HSE06 gives CaTe (calcium telluride) (P63/mmc) (1.5 GPa, wurtzite starting geometry) a theoretical direct band gap of 3.202 eV.

PBEsol gives ZrGaAl2 (I4/mmm) a direction-averaged ρλ of 15.63 10⁻¹⁶ Ω m², a product of resistivity and electron mean free path in the ab plane of 14.90 10⁻¹⁶ Ω m², a bulk resistivity × MFP, c direction of 17.34 10⁻¹⁶ Ω m², a Voigt-Reuss-Hill Poisson ratio ν_VRH of 0.197, a longitudinal wave speed cL in a polycrystal of 6.545 km s⁻¹ and a polycrystalline transverse sound velocity of 4.021 km s⁻¹.

r2SCAN gives MgAg2SnS4 (I-42m) a hole eff. mass (directional harmonic avg.) of 0.472 m_e.

r2SCAN predicts that MgAg2SiSe4 (I-4) has a lowest ω_opt(Γ) (< 0 if imaginary) of 21.63 cm^-1, an average ε∞ of 6.155 and an isotropically averaged refractive index n(λ → ∞) of 2.481.

r2SCAN+D4 gives Ba2NF (R-3m) (at 8 GPa) (remark: without LO-TO splitting) a highest phonon wavenumber at q = 0 (without LO–TO splitting) of 427 cm^-1.

HSE06+D3 predicts that CaAgSeCl (R-3m) (+3% biaxial strain in the (0001) plane, other dimensions held) has a theoretical direct band gap of 2.584 eV, an E_strained − E_unstrained of 12.61 meV atom⁻¹ and a mean in-plane stress σ∥ (positive = tensile) of 2.655 GPa.

HSE06 gives Al7N2P4As (R3m) a theoretical direct band gap of 0.451 eV.

PBEsol predicts that TiAuZn2 (P4/mmm) has a lowest ω_opt(Γ) (< 0 if imaginary) of 95.74 cm^-1, an ab-plane electron-phonon resistivity at room temperature of 20.90 micro-ohm cm, a phonon contribution to the c-axis resistivity at room temperature of 43.96 micro-ohm cm, an electron-phonon coupling constant λ of 0.555 and an electronic mean free path ℓ at room temperature of 3.665 nm.

PBEsol predicts that NaAgLiRhH6 (F-43m) has an average electron effective mass of 0.83 m_e.

HSE06 predicts that Ag2InGa (P4/mmm) (same cell size and shape as Mg2InGa) has a N(E) within ~0.2 eV of EF of 0.320 states/eV per atom.

SevenNet-l3i5 (machine-learned potential) gives TiPt5 (Cmmm) (remark: without LO-TO splitting) a highest phonon wavenumber at q = 0 (without LO–TO splitting) of 205 cm^-1.

HSE12s gives Ti2HgCl4 (C2/m) (at 2 GPa) a theoretical band gap of 0.3 eV.

PBEsol predicts that Co2N (dicobalt nitride) (Pnnm) ([001], [100] shear strain component = +5.4%) has a N(E) within ~0.2 eV of EF of 0.879 states/eV per atom, an E_strained − E_unstrained of 9.314 meV atom⁻¹ and a shear stress τ of 6.242 GPa.

LDA gives H2Pb2Se2BrCl (Cm) (remark: doubtful: it includes the strain energy of another functional's geometry) an energy relative to the composition-weighted average of HPbSeBr and HPbSeCl in their C2/m forms of -1.115 meV atom⁻¹.

DD-r2SCANH gives MgCN2 (R-3m) (+1% uniaxial strain along [0001]) a theoretical band gap of 6.5 eV.

r2SCAN gives Ag3AlGa2O6 (C2/m) (uniaxially strained by +1% along [001]) a volume per atom of 12 Å³/atom.

r2SCAN gives W2IrRu (I4/mmm) a N(E) within ~0.2 eV of EF of 0.718 states/eV per atom and an average band velocity magnitude at EF of 6.222 10⁵ m/s.

optPBE-vdW predicts that Fr2MoAgCl6 (Fm-3m) has a Voigt-Reuss-Hill Poisson ratio ν_VRH of 0.333, a longitudinal wave speed cL in a polycrystal of 2.977 km s⁻¹, a polycrystalline transverse sound velocity of 1.491 km s⁻¹ and a Debye characteristic temperature from elastic data of 161.7 K.

r2SCAN gives Mg2ZnS2Se (Cmc21) an ε(0) of 7.

HSE06 predicts that MgZrIrRh (F-43m) (remark: without LO-TO splitting) has a highest phonon wavenumber at q = 0 (without LO–TO splitting) of 306 cm^-1.

HSE06 gives VSn2Se4Te2 (C2/m) (remark: not the ground state) a N(E) within ~0.2 eV of EF of 0.336 states/eV per atom, a spin polarization near the Fermi level of 6.96 % and a maximum local spin moment of 1.904 μ_B.

MACE-MPA-0 (machine-learned potential) predicts that TaMo8 (I4/mmm) ([001], [100] shear strain component = +1.5%) has an E_strained − E_unstrained of 0.939 meV atom⁻¹ and a shear stress τ of 1.261 GPa.

PBEsol gives NiGaSb (R-3m) (remark: without LO-TO splitting) a highest phonon wavenumber at q = 0 (without LO–TO splitting) of 210 cm^-1.

r2SCAN gives Ta6Te3S (Amm2) a N(E) within ~0.4 eV of EF of 0.530 states/eV per atom.